First-principles data

Within r2SCAN+rVV10, a shorted capacitor of tetragonal (P4mm) KNbO3 (001) between Rh-ended RhAl(001) electrodes (17 cation planes thick, ending in KO, CsCl-type RhAl strained to fit the film, abrupt single-domain model, planes counted from the interface that the polarization points away from) (remark: not checked against measurements; the electrode is strained by up to 5.6%) is found to have an average cation Bader charge in cation layer 13 of 0.83 e, an average cation Bader charge in cation layer 14 of 2.86 e, an average cation Bader charge in cation layer 15 of 0.83 e, an average cation Bader charge in cation layer 16 of 2.82 e and an average cation Bader charge in cation layer 17 of 0.78 e.
tetragonal (P4mm) KNbO3(001) sandwiched between short-circuited Pt(001) electrodes (17 cation planes thick, ending in NbO2, fcc Pt strained to fit the film, abrupt single-domain model, planes counted from the interface that the polarization points away from) was studied in r2SCAN+rVV10 (remark: not checked against measurements), where its average cation Bader charge in cation layer 13 equals 2.85 e, its average cation Bader charge in cation layer 14 equals 0.83 e, its average cation Bader charge in cation layer 15 equals 2.84 e, its average cation Bader charge in cation layer 16 equals 0.83 e and its average cation Bader charge in cation layer 17 equals 2.55 e.
a NiAl(001)/KNbO3(001)/NiAl(001) capacitor (P4mm film, Ni-terminated electrodes) under short-circuit boundary conditions (17 cation planes thick, ending in KO, CsCl-type NiAl strained to fit the film, abrupt single-domain model, planes counted from the interface that the polarization points away from) was studied in r2SCAN+rVV10 (remark: not checked against measurements), where its average cation Bader charge in cation layer 13 equals 0.83 e, its average cation Bader charge in cation layer 14 equals 2.86 e, its average cation Bader charge in cation layer 15 equals 0.83 e, its average cation Bader charge in cation layer 16 equals 2.83 e and its average cation Bader charge in cation layer 17 equals 0.78 e.
Within r2SCAN+rVV10, t-BaTiO3(001) (space group P4mm) between TiN(001) electrodes in short circuit (17 cation planes thick, ending in BaO, rock-salt TiN strained to fit the film, abrupt single-domain model, planes counted from the interface that the polarization points away from) (remark: not checked against measurements; the electrode is strained by up to 6.1%) is found to have an average cation Bader charge in cation layer 13 of 1.56 e, an average cation Bader charge in cation layer 14 of 2.28 e, an average cation Bader charge in cation layer 15 of 1.56 e, an average cation Bader charge in cation layer 16 of 2.26 e and an average cation Bader charge in cation layer 17 of 1.53 e.
t-KNbO3(001) (space group P4mm) between VN(001) electrodes in short circuit (17 cation planes thick, ending in KO, rock-salt VN strained to fit the film, abrupt single-domain model, polarity named as it started, planes counted from the interface that the polarization points away from) was studied in r2SCAN+rVV10 (remark: not checked against measurements; the film lost most of its polarization as it relaxed), where its average cation Bader charge in cation layer 13 equals 0.83 e, its average cation Bader charge in cation layer 14 equals 2.79 e, its average cation Bader charge in cation layer 15 equals 0.83 e, its average cation Bader charge in cation layer 16 equals 2.72 e and its average cation Bader charge in cation layer 17 equals 0.81 e.
t-PbTiO3(001) (space group P4mm) between TiN(001) electrodes in short circuit (16 cation planes thick, ending in TiO2 below and PbO above, rock-salt TiN strained to fit the film, abrupt single-domain model, polarized toward the top interface, planes counted from the interface that the polarization points away from) was studied in r2SCAN+rVV10 (remark: not checked against measurements; the electrode is strained by up to 8.1%), where its average cation Bader charge in cation layer 13 equals 2.28 e, its average cation Bader charge in cation layer 14 equals 1.42 e, its average cation Bader charge in cation layer 15 equals 2.25 e and its average cation Bader charge in cation layer 16 equals 1.16 e.
Within r2SCAN+rVV10, tetragonal (P4mm) KNbO3(001) sandwiched between short-circuited Au(001) electrodes (17 cation planes thick, ending in KO, fcc Au strained to fit the film, abrupt single-domain model, planes counted from the interface that the polarization points away from) (remark: not checked against measurements) is found to have an average cation Bader charge in cation layer 13 of 0.83 e, an average cation Bader charge in cation layer 14 of 2.86 e, an average cation Bader charge in cation layer 15 of 0.83 e, an average cation Bader charge in cation layer 16 of 2.84 e and an average cation Bader charge in cation layer 17 of 0.82 e.
tetragonal (P4mm) PbTiO3(001) sandwiched between RuO2-terminated SrRuO3(001) electrodes under short-circuit conditions (17 cation planes thick, ending in PbO, at -2% biaxial strain, cubic perovskite SrRuO3 strained to fit the film, abrupt single-domain model, planes counted from the interface that the polarization points away from) was studied in r2SCAN+rVV10 (remark: not checked against measurements), where its average cation Bader charge in cation layer 13 equals 1.43 e, its average cation Bader charge in cation layer 14 equals 2.28 e, its average cation Bader charge in cation layer 15 equals 1.43 e, its average cation Bader charge in cation layer 16 equals 2.27 e and its average cation Bader charge in cation layer 17 equals 1.41 e.
Within r2SCAN+rVV10, a shorted capacitor of tetragonal (P4mm) PbTiO3 (001) between IrO2-ended SrIrO3(001) electrodes (17 cation planes thick, ending in PbO, cubic perovskite SrIrO3 strained to fit the film, abrupt single-domain model, planes counted from the interface that the polarization points away from) (remark: not checked against measurements) is found to have an average cation Bader charge in cation layer 13 of 1.43 e, an average cation Bader charge in cation layer 14 of 2.30 e, an average cation Bader charge in cation layer 15 of 1.43 e, an average cation Bader charge in cation layer 16 of 2.29 e and an average cation Bader charge in cation layer 17 of 1.43 e.
Within r2SCAN+rVV10, t-BaTiO3(001) (space group P4mm) between TiC(001) electrodes in short circuit (16 cation planes thick, ending in TiO2 below and BaO above, rock-salt TiC strained to fit the film, abrupt single-domain model, polarized toward the top interface, planes counted from the interface that the polarization points away from) (remark: not checked against measurements; the electrode is strained by up to 8.2%) is found to have an average cation Bader charge in cation layer 13 of 2.29 e, an average cation Bader charge in cation layer 14 of 1.56 e, an average cation Bader charge in cation layer 15 of 2.27 e and an average cation Bader charge in cation layer 16 of 1.53 e.
Within r2SCAN+rVV10, tetragonal (P4mm) BaTiO3(001) sandwiched between short-circuited V(001) electrodes (16 cation planes thick, ending in TiO2 below and BaO above, bcc V strained to fit the film, abrupt single-domain model, polarized away from the top interface, reached by spontaneous reversal from the opposite polarity, planes counted from the interface that the polarization points away from) (remark: not checked against measurements; the electrode is strained by up to 5.9%) is found to have an average cation Bader charge in cation layer 13 of 1.56 e, an average cation Bader charge in cation layer 14 of 2.27 e, an average cation Bader charge in cation layer 15 of 1.57 e and an average cation Bader charge in cation layer 16 of 1.82 e.
tetragonal (P4mm) BaTiO3(001) sandwiched between SrO-terminated SrRuO3(001) electrodes under short-circuit conditions (17 cation planes thick, ending in TiO2, cubic perovskite SrRuO3 strained to fit the film, abrupt single-domain model, with Zr in place of all the outermost cations at its top interface, polarized toward the top interface, planes counted from the interface that the polarization points away from) was studied in r2SCAN+rVV10 (remark: not checked against measurements), where its average cation Bader charge in cation layer 13 equals 2.30 e, its average cation Bader charge in cation layer 14 equals 1.56 e, its average cation Bader charge in cation layer 15 equals 2.30 e, its average cation Bader charge in cation layer 16 equals 1.56 e and its average cation Bader charge in cation layer 17 equals 2.61 e.